Calculated properties

Al in #225, uniaxial tension along [100] superimposed on a constant hydrostatic pressure of 4 GPa, other stress components relaxed, stress and strain relative to the hydrostatic state by DFT (r2SCAN) (remark: past the first instability in r2SCAN) => strain perpendicular to both the pulling direction and [010] at 35% axial extension -4.8 %, strain perpendicular to both the pulling direction and [010] at 37.5% axial extension -4.9 %, strain perpendicular to both the pulling direction and [010] at 40% axial extension -5.1 %
Al1 N1 in #186, ordered alloy with Sc substituting for 1 of 2 Al atoms, B4 parent lattice, cell formula AlScN2, cell symmetry P3m1, total charge 0, complete (0001) planes of Sc, [0001] tensile test under uniaxial stress conditions by DFT (r2SCAN) => ε_trans along [2-1-10] at ε_axial = +1% -0.3 %, ε_trans along [2-1-10] at ε_axial = +2.5% -0.8 %, ε_trans along [2-1-10] at ε_axial = +5% -1.5 %, ε_trans along [2-1-10] at ε_axial = +7.5% -2.0 %, ε_trans along [2-1-10] at ε_axial = +10% -2.5 %, ε_trans along [2-1-10] at ε_axial = +12.5% -2.9 %
Li1 O3 Ta1 in #161, structure type LiNbO3, tensile axis ∥ [0001], other σ_ij = 0 by DFT (r2SCAN) => ε_trans along [2-1-10] at ε_axial = +1% -0.3 %, ε_trans along [2-1-10] at ε_axial = +2.5% -0.7 %, ε_trans along [2-1-10] at ε_axial = +5% -1.3 %, ε_trans along [2-1-10] at ε_axial = +7.5% -1.8 %, ε_trans along [2-1-10] at ε_axial = +10% -2.3 %, ε_trans along [2-1-10] at ε_axial = +12.5% -2.7 %
As1 Ga1 in #216, compressive loading in the [110] direction, uniaxial stress state by DFT (r2SCAN) => transverse strain perpendicular to the loading direction and to [001] at 12% compressive strain 0.4 %, transverse strain perpendicular to the loading direction and to [001] at 14% compressive strain 0.7 %
W in #229, under [100] uniaxial tensile stress by DFT (r2SCAN) => ε_trans along [010] at ε_axial = +15% -4.4 %, ε_trans along [010] at ε_axial = +17.5% -5.3 %, ε_trans along [010] at ε_axial = +20% -6.3 %
Ga1 N1 in #186, ordered alloy with Si substituting for 1 of 8 N atoms, wurtzite, charge-neutral Ga8N7Si supercell, space group P3m1, uniaxial tension along [0001], other stress components relaxed by DFT (r2SCAN) => ε_trans along [2-1-10] at ε_axial = +10% -1.4 %, ε_trans along [2-1-10] at ε_axial = +10.3% -1.5 %, ε_trans along [2-1-10] at ε_axial = +12.5% -1.2 %
Cu in Fm-3m, under a constant hydrostatic tension of 2 GPa, in tension along [100], other stresses relaxed, stress and strain counted from the hydrostatic state by DFT (r2SCAN) (remark: past the first instability in r2SCAN) => ε_trans along [010] at ε_axial = +12.5% -3.8 %, ε_trans along [010] at ε_axial = +15% -4.2 %, ε_trans along [010] at ε_axial = +17.5% -4.6 %, ε_trans along [010] at ε_axial = +20% -4.9 %, ε_trans along [010] at ε_axial = +22.5% -5.2 %, ε_trans along [010] at ε_axial = +25% -5.5 %
C1 Si1 in #186, 4H, uniaxial compressive stress along [10-10] by DFT (r2SCAN) => transverse strain perpendicular to the loading direction and to [-12-10] at 0.8% compressive strain 0.1 %, transverse strain perpendicular to the loading direction and to [-12-10] at 2% compressive strain 0.1 %, transverse strain perpendicular to the loading direction and to [-12-10] at 4% compressive strain 0.2 %, transverse strain perpendicular to the loading direction and to [-12-10] at 6% compressive strain 0.3 %, transverse strain perpendicular to the loading direction and to [-12-10] at 8% compressive strain 0.4 %, transverse strain perpendicular to the loading direction and to [-12-10] at 10% compressive strain 0.3 %
Ni1 Si1 in #62, MnP-type, b < a < c, uniaxial tension along [010], all other stress components relaxed by DFT (r2SCAN) => strain perpendicular to both the pulling direction and [100] at 1% axial extension -0.5 %, strain perpendicular to both the pulling direction and [100] at 2.5% axial extension -1.1 %, strain perpendicular to both the pulling direction and [100] at 5% axial extension -2.2 %, strain perpendicular to both the pulling direction and [100] at 7.5% axial extension -3.3 %, strain perpendicular to both the pulling direction and [100] at 8.8% axial extension -4.0 %, strain perpendicular to both the pulling direction and [100] at 10% axial extension -5.1 %
Rh in #225, tensile axis [100], superimposed isotropic tension held at 2 GPa, remaining stresses relaxed, with the hydrostatically expanded crystal as the stress and strain reference by DFT (r2SCAN) (remark: run without spin, though a magnetic state lies lower at the highest stress) => ε_trans along [010] at ε_axial = +1% -0.3 %, ε_trans along [010] at ε_axial = +2.5% -0.7 %, ε_trans along [010] at ε_axial = +5% -1.3 %, ε_trans along [010] at ε_axial = +7.5% -1.9 %, ε_trans along [010] at ε_axial = +10% -2.4 %
Ir in #225, under [111] uniaxial tensile stress by DFT (r2SCAN) => ε_trans along [1-10] at ε_axial = +1% -0.2 %, ε_trans along [1-10] at ε_axial = +2.5% -0.5 %, ε_trans along [1-10] at ε_axial = +5% -0.9 %, ε_trans along [1-10] at ε_axial = +7.5% -1.2 %
N1 Ti1 in #225, under [111] uniaxial tensile stress by DFT (r2SCAN) => ε_trans along [1-10] at ε_axial = +15% -2.7 %